At the DFT-r2SCAN level, a Cu_Ni center in tetragonal NbNi₂Si₂ [I4/mmm] (substitution level 1/10) shows a DOS within ~0.4 eV of EF of 0.471 states/eV per atom.
At the DFT-HSE06 level, orthorhombic Au₃Al₂(100) [Pnma] (d_slab = 11.9 Å) shows a calculated energy band gap of 0.00 eV.
According to DFT-r2SCAN, a neutral V_Pd center (next to 2 As) in triclinic PtPd₈As₂ [P1̄] (periodic cell with 33 atoms) has a DOS within ~0.4 eV of EF of 0.661 states/eV per atom.
According to DFT-r2SCAN, an Al_Ag center in delafossite silver indium oxide [R3̄m] (substitution level 1/16) (remark: doubtful) has a ΔE_sub of -1.40 eV.
According to DFT-HSE06, rhombohedral Pt₃AuSb₈ [R3̄] has a calculated energy band gap of 0.00 eV.
At the optB88-vdW level, tetragonal LaNiRuGe₂(100) [I4̄m2] (d_slab = 10.2 Å) shows a work function φ of 3.54 eV.
At the SevenNet-0 (machine-learned potential) level, rhombohedral Ca₃Ni₈In [R3m] shows an E_f of -0.21 eV per atom.
At the HSE12s level, orthorhombic Fe₃Co₂Pt₄Ni(110) [Pmm2] (d_slab = 4.3 Å) shows a total magnetic moment per atom of 1.80 Bohr magnetons per atom.
At the DFT-HSE06 level, orthorhombic Cd₂Zn₃S₂Se₃ [Imm2] shows a calculated width of the largest electronic gap close to EF of 2.015 eV and a calculated energy separation between the highest filled and lowest empty states of 2.015 eV.
According to DFT-HSE06, Si substituting for N in rock-salt YN [Fm-3m] (1 in 27) has a calculated energy separation between the highest filled and lowest empty states of 0.000 eV, a M_tot per cell of 1 μ_B and a max. atomic spin moment ms of 0.221 μ_B.
According to DFT-PBEsol, Sb substituting for Te in stannite Cu2HgSiTe4 [I-42m] (1 in 16) has a ΔE_sub of 0.65 eV.
At the TASK level, the (11-20) surface of PrAlO3 [R-3c] (5.3 Å film) shows a total magnetic moment per atom of 0.40 Bohr magnetons per atom.
According to DFT-PBEsol, a neutral V_Si center (3-fold site) in orthorhombic Si₆C₅Ge [C222] (vs. pure elements, 48 atoms/cell) (remark: doubtful: the cell isn't fully relaxed) has an E_form of 1.10 eV.
At the HSE12 level, tetragonal Ga₄AlP₄As(100) [I4̄m2] (d_slab = 7.8 Å) shows a CBM depth below vacuum of 3.85 eV.
According to HSE12s, a neutral Sn_Pb center (site 2 of 4) in trigonal Pb₂SnS₂Te [P3m1] (periodic cell with 36 atoms) (remark: doubtful: the cells may differ in a second way, such as a distortion that only some of them made, so their differences needn't come from the stated change) has a calculated width of the largest electronic gap close to EF of 0.565 eV and a calculated energy separation between the highest filled and lowest empty states of 0.565 eV.
According to DFT-r2SCAN, the (100) surface of InAlO3 [Pnma] (7.9 Å film) has a VBM depth below vacuum of 6.94 eV.
At the PET-OMat-S (machine-learned potential) level, IrNi6Cu2Ag3 [Immm] shows a G_VRH of 55.23 GPa, a Hill Young's modulus EH of 148.7 GPa, a highest Gamma-point phonon wavenumber of the calculated cell of 248.4 cm^-1, an alloy formation enthalpy from the Immm parent compounds IrNi₆Cu₅ and IrNi₆Ag₅ of 41.48 meV per atom, an isotropic Poisson ratio (VRH) of 0.346 and a vL (polycrystal) of 4.694 km/s.
According to PET-OMAD-S (machine-learned potential), SnHg3Se4 [I-42m] has an E_f of -0.18 eV per atom.
According to DFT-HSE06, a neutral Se vacancy (site 4 of 5) in Be2Zn3Se5 [R3m] (40-atom cell) has a mean radial displacement of the defect's first coordination shell (positive outward) of 0.010 Å and a maximum change in position of a host atom of 0.961 Å.
At the DFT-HSE06 level, orthorhombic ZnCdAc₄O₈ [Cmmm] shows an average distance between Cd and its 4 nearest neighbours of 2.132 Å.
At the r2SCAN+rVV10 level, tetragonal LaFeCN [P4/nmm] shows a DOS within ~0.2 eV of EF of 0.382 states/eV per atom.
At the DFT-HSE06 level, orthorhombic Cu₄Zn₂SiGeS₄Te₄ [Amm2] (remark: doubtful: it includes the strain energy of another functional's geometry) shows an alloy formation enthalpy from the Fmm2 parent compounds Cu₂ZnGeS₂Te₂ and Cu₂ZnSiS₂Te₂ of 0.790 meV per atom.
At the HSE06+D3 level, a 2D form of monoclinic silicon monotelluride [C2] (1 layer thick) shows a calculated Eg (direct) of 1.242 eV.
At the BEEF-vdW level, a neutral In vacancy (site 6 of 6) in In6P2As3Sb [P1] (24-atom cell) shows a calculated energy separation between the highest filled and lowest empty states of 0.000 eV.
At the DFT-r2SCAN level, trigonal Ta₂₃TiAl₆C₁₈ [P31m] shows a DOS within ~0.4 eV of EF of 0.294 states/eV per atom.
At the DFT-PBEsol level, neutral antisite vanadium on the silicon sublattice (site 6 of 6) in rhombohedral V₂Co₃NiSi₆ [R3m] (vs. pure elements, 36 atoms/cell) shows an E_form of 2.07 eV.
At the PBEsol+DMFT level, orthorhombic WRh₂Co(010) [Ama2] (d_slab = 9.2 Å) shows a largest local d moment surviving at long times in the paramagnet of 0.357 μ_B, a largest instantaneous d-electron local moment of 1.527 μ_B and a quasiparticle mass renormalization of 1.335.
At the DFT (LDA) level, rhombohedral cadmium carbodiimide [R3̄m] shows a calculated width of the largest electronic gap close to EF of 2.221 eV and a calculated energy separation between the highest filled and lowest empty states of 2.221 eV.
At the DFT (LDA) level, orthorhombic BeHgS₂(100) [Pmn2₁] (d_slab = 3.7 Å) shows a VBM depth below vacuum of 6.42 eV.
At the optB86b-vdW level, an Y_Ca center (site 1 of 2) in tetragonal Ca₂InGaN₂ [P4mm] (substitution level 1/8) (remark: doubtful: it includes the strain energy of another functional's geometry) shows a ΔE_sub of -1.50 eV.
According to DFT-r2SCAN, a neutral C vacancy (next to 6 V) in VNbCSn [P-3m1] (32-atom cell) has a mean radial displacement of the defect's first coordination shell (positive outward) of -0.056 Å and a maximum change in position of a host atom of 0.057 Å.
At the DFT (LDA) level, tetragonal Pb₂Sn₂SSe₃ [P4mm] (remark: doubtful: it includes the strain energy of another functional's geometry) shows an E_f of -0.56 eV per atom.